Within PBEsol+D3(BJ), rutile GeO2 [P42/mnm] (+2% biaxial strain in the (100) plane, other dimensions held) is found to have a calculated band gap of 1.1 eV. Measurements on unstrained GeO2 (rutile, P42/mnm) find a band gap of 4.68 eV. Within HSEsol, MoReTe4 [P-6m2] is found to have a calculated band gap of 0.0 eV.